[DFT-r2SCAN] Bi2ZnO6 in No. 58: reflectance R at λ = 589 nm = 24.33 %, absorption index k at 589 nm = 0.853, real refractive index (193 nm) = 1.910, absorption index k at 193 nm = 0.610
[DFT-r2SCAN] PbInScBr6 in No. 149: ΔEf = -1.51 eV/atom
[SG4] Li3NiBa2Si2 in No. 156: calculated E_gap = 0.00 eV
[PBEsol+DMFT] Ni5Zn in No. 155: calculated E_gap = 0.00 eV
[SCAN] TlCaO3 in No. 221: DOS within ~0.2 eV of EF = 0.175 states/eV per atom
[PBEsol+SOC] Ag6Cu in R-3: DOS within ~0.2 eV of EF = 0.271 states/eV per atom
[vdW-DF-cx] Ba3SrTa4Ir4 in I4mm: DOS within ~0.4 eV of EF = 0.847 states/eV per atom
[DFT-PBEsol] ordered Zr0.5Ti0.5Pd in No. 123, -1.5% biaxial strain in the (001) plane: DOS within ~0.2 eV of EF = 1.013 states/eV per atom, average electron speed at the Fermi level = 3.484 10⁵ m/s, E_strain = 2.864 meV atom⁻¹, avg. in-plane stress (+ = tension) = -1.408 GPa
[rSCAN] Nb2MoRu4Ag in P4/mmm, -1% biaxial strain in the (001) plane: DOS within ~0.2 eV of EF = 0.818 states/eV per atom
[DFT-HSE06] ZnPb2MgS4 in No. 82, at 1 GPa: calculated minimum direct band gap = 2.363 eV
[PBEsol+DMFT] ZrVS3Se in Pm, -1.5% uniaxial strain along [010]: calculated E_gap = 0.00 eV
[DFT-PBEsol] NiCoFe14 in No. 139, -1% biaxial strain in the (001) plane: DOS within ~0.4 eV of EF = 0.953 states/eV per atom, spin polarisation in the vicinity of the Fermi level = 6.04 %, maximum site-projected spin moment = 2.388 μB, E_strain = 2.070 meV atom⁻¹, avg. in-plane stress (+ = tension) = -2.643 GPa
[DFT-r2SCAN] ZrTa3 in Fm-3m, on the lattice of TiTa3: elastic stiffness coefficient c44 = 60.30 GPa, isotropic Poisson ratio (VRH) = 0.386, longitudinal acoustic velocity (polycrystalline average) = 4.349 km s⁻¹, isotropic aggregate VS = 1.872 km s⁻¹, elastic Debye temperature θD = 241.3 K
[RPA@r²SCAN] Cu2SrGeS4 in No. 121 (remark: doubtful: it includes the strain energy of another functional's geometry): ΔEf = -1.00 eV/atom
[DFT-HSE06] Pd5Pt2Fe3 in No. 123: DOS within ~0.2 eV of EF = 0.366 states/eV per atom, spin polarisation in the vicinity of the Fermi level = -39.95 %, maximum site-projected spin moment = 3.464 μB
[DFT-PBEsol] Pb3Si3N8 in No. 174, on the lattice of Ge3Si3N8 (remark: doubtful: the gap is so narrow that the bands may be crossed or inverted): calculated E_gap = 0.06 eV
[DFT-PBEsol] NiCuZn2Se4 in I-42m: ΔEf = -0.34 eV/atom
[DFT-HSE06] Y4H11F in No. 8, on the lattice of La4H11F (remark: doubtful: a control may not isolate what it is meant to, or may not be quite as described): calculated E_gap = 1.55 eV
[MACE-MPA-0 (machine-learned potential)] Ga4Co2Sc in No. 166: lowest optical-branch frequency at the BZ center (negative for an imaginary mode) = 104.7 1/cm
[DFT-PBEsol] Cu2BeGeS4 in No. 82: ΔEf = -0.56 eV/atom
[MS2] SrCa4MgO6 in C2/m: calculated E_gap = 4.14 eV
[DFT-r2SCAN] PdPtCo2 in No. 47, on the lattice of Co2PtCu: net magnetic moment μ = 1.16 μB/atom
[DFT-HSE06] VMo3Se3Te5 in No. 156, at 6 GPa: net magnetic moment μ = 0.08 μB/atom
[WC] Ga2AuAgLa in No. 129 (remark: doubtful: it includes the strain energy of another functional's geometry): ΔEf = -0.52 eV/atom